Computed values

We ran ωB97X-D3(BJ) on the insertion reaction SiH2I2 + GeH2 → GeH2ISiH2I in the gas phase and found that its bond length r(Si–I) (reactant 1, reacting bond) is 2.41 angstrom, its Si–I Mayer bond order in the first reactant (reacting bond) is 1.18 and its Hirshfeld charge of Si in the first reactant is 0.24 e. When the homogeneous gas-phase protolytic reaction between SiHI2N(CH3)2 and HI producing SiI3N(CH3)2 and H2 is calculated with ωB97X-D3(BJ), the Si-I bond length in the first product (bond formed by the reaction) is 2.41 angstrom, the Mayer bond order between the newly bonded Si and I atoms in the first product is 1.18, the Hirshfeld charge q(Si) in the first product is 0.25 e, the internuclear distance R(H–H) of the bond created in the second product is 0.76 angstrom and the MBO(H–H) for the new bond in product 2 is 1.00.